DFT results

optB88-vdW//rev-vdW-DF2 run on the reaction Al(CH3CH(CH2)CH3)(CH3)* → Al(CH3)* + CH3CH(CH2)CH3* on Al-terminated γ-TiAl(110) (remark: the same calculation in rev-vdW-DF2 missed its lab check; no saddle, as the path falls straight to the products) finished: energy barrier of the proposed pathway from the adsorbed reactant = 0.03 eV
r2SCAN run on a-In–Ga–Zn–O with cation ratio In:Ga:Zn = 5:1:6, In atom (bonded to 5 O at 2.08 to 2.26 Å), non-defective cell, melt-quench realization 2 (remark: such values missed their lab check, which had only other elements; a learned potential made the glass) finished: indium-115 quadrupolar coupling C_Q = 222 MHz, η (EFG) = 0.52
optB88-vdW//r2SCAN+rVV10 run on Mo(110) (clean surface), inhibitor layer of trimethoxy(propyl)silane (bound by Si(nPr)(OMe)3 → SiC5H13O2* + CH2O* + ½ H2), cell footprint 1.54 nm² (remark: r2SCAN+rVV10 missed its lab check on layers' densities and losses; the first product reacted further) finished: reaction energy per additional molecule on increasing the coverage from 0 to 0.7 nm⁻² = -2.62 eV, reaction energy per additional molecule on increasing the coverage from 0.7 to 1.3 nm⁻² = -2.45 eV, reaction energy per additional molecule on increasing the coverage from 1.3 to 2 nm⁻² = -1.34 eV
r2SCAN+rVV10 run on free-standing (100) slab of tetragonal (P42/nmc) Hf0.5Zr0.5O2 with 8 cation layers, indices defined for lattice constants 3.6, 3.6, 5.2 Å, hafnium and zirconium occupying alternate planes, double-sided adsorption with 5 H2O per side in a 37 Å² cell (remark: not checked against measurements; some molecules are loosely bound and turn easily; sensitive to the arrangement of H) finished: layer-averaged cation Bader charge (cation layer 1, numbered from the side with the higher vacuum level) = 2.66 e, layer-averaged cation Bader charge (cation layer 2, numbered from the side with the higher vacuum level) = 2.69 e, layer-averaged cation Bader charge (cation layer 3, numbered from the side with the higher vacuum level) = 2.68 e, layer-averaged cation Bader charge (cation layer 4, numbered from the side with the higher vacuum level) = 2.68 e, layer-averaged cation Bader charge (cation layer 5, numbered from the side with the higher vacuum level) = 2.68 e, layer-averaged cation Bader charge (cation layer 6, numbered from the side with the higher vacuum level) = 2.67 e